Calculations on the reaction O-H* + TiF4 → O-TiF3* + HF (first ligand exchange) on hydroxylated α-cristobalite SiO2(101) (single silanols, 4.9 OH/nm²) (in-plane supercell area of 1.63 nm²) with r²SCAN+rVV10 (remark: this method missed its lab check on barriers) yield an activation barrier (from the adsorbed state) of 0.76 eV, a transition-state energy (relative to the separated reactants) of -0.33 eV, a reverse barrier (from the adsorbed products) of 0.54 eV and an overall barrier (largest rise from any state to a later one, desorption included) of 1.02 eV.
With B3LYP-D4/C-PCM with 12 explicit outer waters, we obtain for [Ru(CH3N5)(OH)(H2O)4]²⁺(aq) (octahedral, doublet, ligand bound by 1 ring N, protonated at ring N; ligand, in any protonation state: 5-aminotetrazolate) a mean bond length from Ru to the ligand's ring N of 2.047 Å, a mean bond length from Ru to hydroxide of 1.963 Å, a mean bond length from Ru to water of 2.096 Å, a number of hydrogen bonds donated to the outer waters of 10 and a number of hydrogen bonds accepted from the outer waters of 3.
Calculations on an In atom (bonded to 6 O; 2.09 Å from the defect) at an O vacancy holding one H (charge +1; as H on metal; the missing O was bonded to 3 In; nearest metals In at 2.1 Å, In at 2.1 Å, In at 2.1 Å, Ga at 3.5 Å and In at 3.8 Å) in a-In–Ga–Zn–O with cation ratio In:Ga:Zn = 3:1:1 with LAK on r²SCAN geometries (remark: such values missed their lab check, which had only other elements; a learned potential made the glass) yield a quadrupole coupling C_Q of ¹¹⁵In of 157 MHz.
Calculations on the reaction CH3Cl* → CH3* + Cl* on Si-terminated NbSi2(10-12) with r²SCAN+rVV10//rev-vdW-DF2 (remark: the same calculation in rev-vdW-DF2 missed its lab check) yield an activation barrier from the adsorbed reactant of 0.61 eV and an energy of the transition state relative to the gas-phase reactant of 0.14 eV.
Calculations on Ti on Hf's site in HfZrO4 (Pc) (polar orthorhombic phase, Hf and Zr in alternate (001) planes, charge -1, spin 1/2, about C1 symmetry, nucleus: Ti with 7 O at 2.03 to 2.42 Å, part of the defect and with the most spin) with HSE06 yield a net spin on the atom (in its Voronoi cell) of 0.909 electrons, a net s spin on the atom (in its PAW sphere) of 0.005 electrons, a net p spin on the atom (in its PAW sphere) of 0.006 electrons and a net d spin on the atom (in its PAW sphere) of 0.876 electrons.
Calculations on Ir3Si (I4/mcm) (r²SCAN geometry) with LAK yield a ballistic conductance per area (across the (001) plane) of 0.393 ×10¹⁵ S/m², a ballistic conductance per area (across the (100) plane) of 0.382 ×10¹⁵ S/m², a ballistic conductance per area (across the (110) plane) of 0.384 ×10¹⁵ S/m², a ballistic conductance per area (across the (101) plane) of 0.391 ×10¹⁵ S/m² and a ballistic conductance per area (across the (111) plane) of 0.393 ×10¹⁵ S/m².
With scalar-relativistic r²SCAN, we obtain for a free pair of neutral bromine and cesium atoms (most stable electronic state found within the spin-unrestricted approach) an expectation value of S² (0.3 Å apart) of 2.01, an expectation value of S² (0.35 Å apart) of 2.01, an expectation value of S² (0.4 Å apart) of 0.00, an expectation value of S² (0.45 Å apart) of 0.00, an expectation value of S² (0.5 Å apart) of 2.00 and an expectation value of S² (0.6 Å apart) of 6.45.
Calculations on an O atom (bonded to 4 In; 2.91 Å from the defect) at interstitial H (charge +1; as a hydroxyl; nearest metals In at 2.5 Å, In at 2.7 Å, Ga at 2.7 Å, In at 2.8 Å and In at 2.9 Å) in a-In–Ga–Zn–O with cation ratio In:Ga:Zn = 10:1:1 with r²SCAN (remark: not checked against measurements; a learned potential made the glass; includes a lasting rearrangement of the glass; without the cell's charged background, about 0.2 eV higher per unit of positive charge; with the core hole its sign may differ) yield an initial-state O 1s binding-energy shift (relative to its element's mean in the defect-free film) of 0.51 eV and an initial-state O 1s binding-energy shift (relative to the same atom without the defect) of 0.29 eV.
With DD-r²SCAN, we obtain for a Zr monovacancy in monoclinic ZrO2 (P21/c) (N↑ − N↓ equivalent to 1 μB at q = -1 and 0 μB at q = -2, higher-lying local minimum at q = -1) (remark: one charge is never the lowest (negative U)) a transition level above valence band (-1/-2) of 2.39 eV and a transition level below conduction band (-1/-2) of 3.62 eV.
With scalar-relativistic r²SCAN, we obtain for a free pair of neutral beryllium and ruthenium atoms (vs. Ecm, classical scattering on the repulsive part of V(r), lowest state found) (remark: not checked against measurements) a momentum-transfer cross section (at 100 eV) of 2.14 Å², a momentum-transfer cross section (at 300 eV) of 1.19 Å², a momentum-transfer cross section (at 1000 eV) of 0.534 Å² and a momentum-transfer cross section (at 3000 eV) of 0.223 Å².
With PBEsol ΔSCF on r²SCAN+rVV10 geometries, we obtain for a surface Ru atom (bonded to H and 9 Ru, and to Si of the adsorbate; 1.2 Å below the adsorbate-free surface's top heavy atom) beside reacted SiH3(NMe2) (split into C2H7NSi (on Ru) and 2 × H (on Ru)) on O-precovered Ru(0001) (0.25 ML, hcp sites, 2×2) (0.99 nm⁻² coverage) (remark: its lab check passed, but had no case like this; other products may be lower) a core-level Ru 3d5/2 binding energy (from the Fermi level, calibrated to one measured line) of 279.70 eV and a core-level Ru 3d5/2 binding-energy shift (relative to the substrate's own line) of -0.30 eV.
With ωB97X-D3(BJ), we obtain for gaseous WCl5(PMe3)⁻ (triplet, anion of: pentachloro(trimethylphosphine)tungsten) a largest Cl-W-P angle of 176 degrees.
Calculations on the gas-phase reaction [ZnCl(OMe)]2 → 2 ZnCl(OMe) with a collision-limit estimate on r²SCAN-D4//PBE0-D3(BJ) (remark: not checked against measurements) yield a log10 of an upper bound on the high-pressure rate constant in s⁻¹ (200 °C) of -1.8, a log10 of an upper bound on the high-pressure rate constant in s⁻¹ (300 °C) of 1.8 and a log10 of an upper bound on the high-pressure rate constant in s⁻¹ (400 °C) of 4.3.
With GGA-PBEsol, we obtain for a single Au adatom on Au(100) (remark: the same calculation in r2SCAN+rVV10 missed its lab check on barriers) a hopping diffusion barrier in the easiest direction of 0.744 eV and a barrier for exchange with a surface atom of 0.350 eV.
With r²SCAN, we obtain for wz-Al0.75Sc0.25N with a cation-site Y concentration of 16.7% ((0001)-oriented film at +1% epitaxial strain, biaxial, one Al28Sc12Y8N48 special quasirandom structure, uniform switching through the hexagonal layered (h-BN-type) phase) a spontaneous polarization (half the charge switched along c) of 94.2 μC/cm².
With B2GP-PLYP-D3(BJ)//ωB97X-D3(BJ), we obtain for gaseous Zr(OEt)2 (name: diethoxozirconium) (remark: not checked against measurements) an anion vertical detachment energy of 0.69 eV.
With r²SCAN, we obtain for an O atom (bonded to 3 Zn; 3.33 Å from the defect) at an O vacancy holding one H (charge +1; as H on metal; the missing O was bonded to 3 In and 1 Zn; nearest metals Zn at 2.1 Å, In at 2.1 Å, In at 2.6 Å, In at 3.1 Å and In at 3.2 Å) in amorphous indium-zinc oxide (1:2 In:Zn) (remark: such values missed their lab check; a learned potential made the glass) a quadrupole coupling C_Q of ¹⁷O of 4.90 MHz and a field-gradient asymmetry η of 0.32.
With transition-state theory on r²SCAN+rVV10, we obtain for (1,3-cyclohexadiene)(p-cymene)ruthenium adsorbed on a-Si3N4 surface bearing 4.3 NH2 groups and 4.3 NH groups per nm² (A = 1.16 nm² per cell) (remark: not checked against measurements; one patch of a glass that a learned potential made; the slab has a lower form) a Arrhenius activation energy of molecular desorption (250 °C) of 0.92 eV, a log10 of the prefactor of molecular desorption in s⁻¹ (250 °C) of 18.3, a log10 of the rate constant of molecular desorption in s⁻¹ (150 °C) of 7.3, a log10 of the rate constant of molecular desorption in s⁻¹ (250 °C) of 9.5, a log10 of the rate constant of molecular desorption in s⁻¹ (350 °C) of 10.9 and a log10 of the rate constant of molecular desorption in s⁻¹ (450 °C) of 11.9.
Calculations on an inhibitor layer of acetic acid (bound by AcOH → C2H3O* + O* + ½ H2) on clean molybdenum (110) surface (A = 1.54 nm² per cell) with rev-vdW-DF2//r²SCAN+rVV10 (remark: r2SCAN+rVV10 missed its lab check on layers' densities and losses; the first product reacted further) yield a reaction energy per added molecule (from 0 to 0.7 per nm²) of -3.70 eV, a reaction energy per added molecule (from 0.7 to 1.3 per nm²) of -3.67 eV, a reaction energy per added molecule (from 1.3 to 2 per nm²) of -3.59 eV, a reaction energy per added molecule (from 2 to 2.6 per nm²) of -3.13 eV, a reaction energy per added molecule (from 2.6 to 3.3 per nm²) of -2.75 eV and a reaction energy per added molecule (from 3.3 to 3.9 per nm²) of -2.47 eV.
With LAK + Landauer transport, we obtain for the bcc Mo(110) / Al-terminated θ-CuAl2(110) junction (bottom-to-top order, 11:4 surface-cell match, maximum strain 2.6%, 13° twist between close-packed rows of successive crystals) (remark: the same calculation in r2SCAN missed its lab check on sharp joins of pure metals; an idealized interface; may not be converged; a lower structure may exist) a specific resistance of 2.31 fΩ m², a mean electron reflection probability (incident from the lower Mo) of 72.6 %, a mean electron reflection probability (incident from the upper CuAl2) of 65.2 % and a Landauer conductance per area of 0.2981 ×10¹⁵ S/m².
With r²SCAN on r²SCAN+rVV10 geometries, we obtain for a surface O atom (bonded to 2 H and Hf; donating an H bond to Cl; 0.2 Å above the adsorbate-free surface's top heavy atom) beside intact adsorbed BCl3 on hydroxylated m-HfO2(-111) with terminal and bridging OH coverages of 2.3 and 2.3 nm⁻² (0.76 nm⁻² coverage) (remark: a bond of the surface opens) a Bader charge of O (ground state) of -1.30 e and a Bader charge of O (with the core hole, counting its charge) of -1.05 e.
Calculations on the reaction GeH4(g) + Cl* → H* + GeH3Cl(g) (exchange with a surface group; the two bonds swap partners) at a surface Sn atom next to Ge on Cl-covered Ge(001)-2×1 (2.56 nm² cell) with RPBE//r²SCAN+rVV10 (remark: not checked against measurements) yield an adsorption energy before reaction (negative if bound) of 0.34 eV, a reaction energy (from the separated reactants to the separated products) of 0.07 eV, a reaction energy (from the separated reactants to the adsorbed products, before desorption) of 0.85 eV and a desorption energy of the gaseous product of -0.78 eV.
Calculations on interstitial N at the coincidence interface of RuAl(110) with N-terminated TiN(111) (one solute atom per 1.64 nm², with TiN strained 1.7% and -1.2% to fit a 13:21 surface-cell match at 11.3° rotation) with r²SCAN (remark: this method missed its lab check; an idealized interface, with no sites tried inside the TiN; the host has moments that may be an artifact) yield a Rice-Wang change in the work of separation per solute atom (negative if embrittling) (solute on the RuAl fracture surface) of -1.16 eV and a change in the work of separation per area (solute on the RuAl fracture surface) of -0.11 J/m².
Calculations on a free pair of neutral beryllium and molybdenum atoms (minimum-energy electronic state among those found) with scalar-relativistic r²SCAN yield a highest occupied orbital energy (0.1 Å apart) of -4.45 eV, a highest occupied orbital energy (0.125 Å apart) of -4.52 eV, a highest occupied orbital energy (0.15 Å apart) of -4.58 eV, a highest occupied orbital energy (0.2 Å apart) of -4.69 eV, a highest occupied orbital energy (0.25 Å apart) of -4.71 eV and a highest occupied orbital energy (0.3 Å apart) of -3.73 eV.
With r²SCAN+SOC + Boltzmann transport with a constant relaxation time, we obtain for PdBe12 (I4/mmm) (r²SCAN geometry) (remark: the same calculation in r2SCAN missed its lab check on Hall coefficients for a constant mean free path; a component's sign depends on the scattering that is assumed) an ordinary weak-field Hall coefficient at 295 K (negative if electron-like) (field along a) of 7.10 ×10⁻¹⁰ m³/C, an ordinary weak-field Hall coefficient at 295 K (negative if electron-like) (field along c) of 2.91 ×10⁻¹⁰ m³/C and an ordinary weak-field Hall coefficient at 295 K (negative if electron-like) (averaged over directions) of 5.70 ×10⁻¹⁰ m³/C.
Calculations on the surface reaction Co(CH3N(CH2)CH2CH2N(CH3)CH3)(ads) → Co(ads) + CH3N(CH2)CH2CH2N(CH3)CH3(ads) on CoAl(110), Al/Co-terminated with harmonic transition-state theory on RPBE//rev-vdW-DF2 (remark: the program warned about an electronic state; DFT didn't follow the whole path; the saddle is mainly another motion than the bond's breaking) yield a log10 of the forward rate constant in s⁻¹ (200 °C) of -0.1, a log10 of the forward rate constant in s⁻¹ (300 °C) of 2.3 and a log10 of the forward rate constant in s⁻¹ (400 °C) of 4.0.
With LDA, we obtain for Zn-Zr co-doped wurtzite AlN with 4.17% Zn and 4.17% Zr on the cation sites (zero stress, one Al44Zn2Zr2N48 special quasirandom structure (SQS)) a longitudinal sound speed along c at open circuit of 10.17 km/s.
Calculations on the reaction Rh(acac)3(g) + AlI3(g) + 12 H2(g) → RhAl(s) + 15/2 C2H4(g) + 6 H2O(g) + 3 HI(g) (acac: acetylacetonate) with ωB97M-V with measured sublimation enthalpies and rev-vdW-DF2's formation energy of the solid (remark: this method missed its lab check) yield a reaction enthalpy at 298 K of 0.65 eV.
With r²SCAN, we obtain for an oxygen divacancy in B1 MgO (net charge 0 e) (remark: leaves out electrons in basins with no nucleus) a Bader charge of Mg (mean over 2 atoms 1.5 Å from the defect's centre) of 1.58 e, a Bader charge of Mg (mean over 4 atoms 2.6 Å from the defect's centre) of 1.63 e, a Bader charge of O (one atom 2.6 Å from the defect's centre) of -1.70 e, a Bader charge of O (mean over 4 atoms 3.3 Å from the defect's centre) of -1.68 e, a Bader charge of Mg (mean over 4 atoms 3.3 Å from the defect's centre) of 1.63 e and a Bader charge of O (mean over 3 atoms 3.9 Å from the defect's centre) of -1.68 e.
Calculations on an N atom (in N2; bonded to N) of reacted N2O (split into N2 (on Cu) and O (on Cu)) on adsorbate-free Cu(111) (1.14 nm⁻² coverage) with RPBE ΔSCF on r²SCAN+rVV10 geometries (remark: other products may be lower) yield a core-level N 1s binding energy (from the Fermi level, calibrated to one measured line) of 399.60 eV.
With r²SCAN, we obtain for an In atom (neighbours O at 2.04, 2.14, 2.28, 2.41 and 2.58 Å; H at 1.78 Å; nearest metal In at 3.14 Å; 1.78 Å from the defect) at an O vacancy holding one H (charge -1; as H on metal; the missing O was bonded to 2 In and 1 Zn; nearest metals Zn at 1.4 Å, Ga at 1.5 Å, In at 2.4 Å, Zn at 2.9 Å and Zn at 3.5 Å) in amorphous InGaZnO4 (cooled at 3 K/ps) (remark: such values missed their lab check, which had only other elements; a learned potential made the glass; metals trap two of the electrons, and in HSE06 such forms are almost never as stable as charge +1) a quadrupole coupling C_Q of ¹¹⁵In of -326 MHz and a field-gradient asymmetry η of 0.81.
With scalar-relativistic Hartree-Fock, we obtain for an isolated pair of neutral He and Ba atoms (lowest electronic state found, relative to the separate atoms) (remark: not checked against measurements) an interaction energy (3.75 Å apart) of 0.099 eV and an interaction energy (4 Å apart) of 0.068 eV.